DFT results

MACE-MPA-0 (machine-learned potential) predicts that Bi1 Lu1 O7 Si2 (C2, #5) has an average volume per atom of 13 A^3/atom.

HSE06 hybrid DFT gives zeta′-Au₅Sn (strained +4.5% in shear between [0001] and [11̄00]) a density of states N(E) averaged over approximately EF ± 0.2 eV of 0.223 states/eV per atom.

optB88-vdW gives cubic BaNbO₃ (at 3 gigapascals) a calculated band-gap energy of 0.0 eV.

HSE06 hybrid DFT gives Hf1 Mg1 O4 Zn1 (Cm, #8) a strong-absorption onset (α = 10 μm⁻¹) of 6.292 eV, an optical reflectance for 589 nm light of 8.394 %, a 589 nm refractive index of 1.816, an imaginary refractive index (589 nm) of 0.000, a 193 nm refractive index of 2.260 and an imaginary refractive index (193 nm) of 0.175.

r2SCAN meta-GGA gives Mo5 Ni2 Ru3 (Cm, #8) (at 5 gigapascals) an average volume per atom of 14 A^3/atom.

MACE-MPA-0 (machine-learned potential) predicts that magnesium germanium arsenide (I4̄2d, #122) has an average volume per atom of 26 A^3/atom.

rev-vdW-DF2 predicts that I6 Pb2 Sn1 (R3̄m, #166) has an average volume per atom of 42 A^3/atom.

r2SCAN meta-GGA predicts that Mo1 Ru5 Ta1 W1 (Cm, #8) has an E_f of -0.1 eV per atom.